At the RPBE//rev-vdW-DF2 level, the reaction Rh(MeCp)(chd)* → Rh(cyclo[CH2CHCHCHCHCH])(MeCp)* + H* on Rh(100) (chd: 1,3-cyclohexadiene) (remark: a lower path, on which other bonds change too, may exist) shows a transition-state energy referenced to the vapor-phase reactant of 1.13 eV.

At the rev-vdW-DF2 level, Al(CH₃)₃* → Al(CH₃)₂* + CH₃* over CoAl(110) terminated by Al and Co, PF₃ precoverage 3.3 nm⁻² (in-plane cell area 0.91 nm²) (remark: this method puts whole depositions too far uphill; it may split as it lands; an adsorbed state may be short-lived) shows a reaction energy relative to isolated adsorbed species, without coadsorbate interactions of -1.04 eV.